We ran r2SCAN on Al3InP2Sb2 (Cm) and found that its enthalpy of mixing ΔH_mix from the Cm end members Al2PSb and In2PSb is 16.27 meV per atom.